Relaxed structures from a DFT study of these cases:
- Pd in place of one Zr atom 1.1 Å below the Si-terminated ZrSi2(021) surface; axes c < a < b
- Pd in place of one Zr atom 4.3 Å below the Si-terminated ZrSi2(021) surface; axes c < a < b
- Pd in place of one Zr atom 4.6 Å below the Si-terminated ZrSi2(021) surface; axes c < a < b

They can include metastable forms, forms that only their symmetry keeps from distorting, and reference structures, such as a clean host or a free molecule. Many lattices were held, and may come from another functional. Learned potentials proposed many of the starting structures, and made any amorphous part.

A slab (1 Pd, 32 Si and 15 Zr atoms), relaxed in rev-vdW-DF2 with the first 16 atoms held:
48
Lattice="8.4584 0 0 -1.6152 7.2137 0 0 0 25.7" pbc="T T F"
Si 7.926 1.775 5.5
Si 7.119 5.381 5.5
Si 4.59 1.028 5.852
Si 3.782 4.634 5.852
Zr 1.922 0.43 6.544
Zr 1.115 4.037 6.544
Zr 6.049 3.248 6.8
Zr 5.241 6.855 6.8
Si 3.381 2.651 7.493
Si 2.574 6.258 7.493
Si 0.045 1.904 7.844
Si -0.763 5.511 7.844
Si 6.331 1.417 8.789
Si 5.524 5.024 8.789
Si 2.995 0.67 9.141
Si 2.187 4.277 9.141
Zr 0.328 0.07 9.843
Zr -0.486 3.682 9.843
Zr 4.463 2.893 10.144
Zr 3.649 6.5 10.153
Si 1.799 2.298 10.781
Si 0.993 5.906 10.79
Si 6.896 1.545 11.134
Si 6.083 5.151 11.134
Si 4.754 1.06 12.138
Si 3.94 4.677 12.141
Si 1.412 0.302 12.436
Si 0.593 3.939 12.445
Zr 6.374 3.327 13.133
Zr 5.582 6.931 13.115
Zr 2.873 2.535 13.388
Zr 2.045 6.143 13.467
Si 0.181 1.937 13.949
Si -0.597 5.55 14.105
Si 5.357 1.196 14.501
Si 4.552 4.817 14.502
Si 3.139 0.77 15.44
Si 2.385 4.252 15.447
Si 7.396 3.589 15.784
Si 6.572 7.119 15.765
Pd 1.034 2.119 16.232
Zr 4.759 2.952 16.445
Zr 3.944 6.576 16.438
Zr 0.512 5.791 16.737
Si 7.096 1.579 17.242
Si 6.346 5.232 17.343
Si 3.119 1.02 17.773
Si 2.451 4.023 17.78

A slab (1 Pd, 32 Si and 15 Zr atoms), relaxed in rev-vdW-DF2 with the first 16 atoms held:
48
Lattice="8.4584 0 0 -1.6152 7.2137 0 0 0 25.7" pbc="T T F"
Si 7.926 1.775 5.5
Si 7.119 5.381 5.5
Si 4.59 1.028 5.852
Si 3.782 4.634 5.852
Zr 1.922 0.43 6.544
Zr 1.115 4.037 6.544
Zr 6.049 3.248 6.8
Zr 5.241 6.855 6.8
Si 3.381 2.651 7.493
Si 2.574 6.258 7.493
Si 0.045 1.904 7.844
Si -0.763 5.511 7.844
Si 6.331 1.417 8.789
Si 5.524 5.024 8.789
Si 2.995 0.67 9.141
Si 2.187 4.277 9.141
Zr 0.315 0.065 9.82
Zr -0.489 3.687 9.852
Zr 4.465 2.892 10.139
Zr 3.645 6.499 10.184
Si 1.752 2.288 10.665
Si 0.995 5.91 10.797
Si 6.886 1.553 11.136
Si 6.029 5.155 11.142
Si 4.764 1.138 12.208
Si 3.894 4.556 12.215
Si 1.318 0.17 12.384
Si 0.629 3.931 12.46
Pd 2.593 2.15 12.938
Zr 6.448 3.358 13.114
Zr 5.567 6.96 13.147
Zr 2.075 6.183 13.418
Si 0.237 1.955 14.115
Si -0.609 5.573 14.087
Si 4.613 4.827 14.522
Si 5.489 1.306 14.575
Si 3.242 0.879 15.314
Si 2.452 4.296 15.352
Si 7.466 3.609 15.833
Si 6.671 7.207 15.843
Zr 3.939 6.611 16.449
Zr 4.746 3.022 16.542
Zr 0.536 5.855 16.598
Zr 1.303 2.229 16.709
Si 7.154 1.631 17.314
Si 6.354 5.24 17.323
Si 3.46 0.79 17.693
Si 2.635 4.486 17.72

A slab (1 Pd, 32 Si and 15 Zr atoms), relaxed in rev-vdW-DF2 with the first 16 atoms held:
48
Lattice="8.4584 0 0 -1.6152 7.2137 0 0 0 25.7" pbc="T T F"
Si 7.926 1.775 5.5
Si 7.119 5.381 5.5
Si 4.59 1.028 5.852
Si 3.782 4.634 5.852
Zr 1.922 0.43 6.544
Zr 1.115 4.037 6.544
Zr 6.049 3.248 6.8
Zr 5.241 6.855 6.8
Si 3.381 2.651 7.493
Si 2.574 6.258 7.493
Si 0.045 1.904 7.844
Si -0.763 5.511 7.844
Si 6.331 1.417 8.789
Si 5.524 5.024 8.789
Si 2.995 0.67 9.141
Si 2.187 4.277 9.141
Zr -0.482 3.678 9.821
Zr 0.296 0.062 9.85
Zr 4.465 2.891 10.11
Zr 3.644 6.502 10.145
Si 1.789 2.298 10.78
Si 0.966 5.908 10.775
Si 6.874 1.629 11.175
Si 6.099 5.055 11.181
Si 4.78 1.112 12.141
Si 3.961 4.647 12.112
Si 1.393 0.323 12.439
Si 0.563 3.942 12.468
Zr 5.57 6.931 13.105
Zr 2.838 2.55 13.405
Zr 2.087 6.158 13.379
Pd 6.758 3.556 13.779
Si 0.232 1.928 14.104
Si -0.531 5.692 14.147
Si 5.481 1.353 14.447
Si 4.627 4.775 14.446
Si 3.301 0.766 15.387
Si 2.437 4.35 15.388
Si 6.647 7.19 15.801
Si 7.476 3.596 16.121
Zr 3.955 6.597 16.395
Zr 4.727 2.988 16.482
Zr 1.343 2.198 16.674
Zr 0.525 5.841 16.708
Si 7.16 1.539 17.368
Si 6.32 5.305 17.386
Si 3.503 0.803 17.727
Si 2.684 4.424 17.717
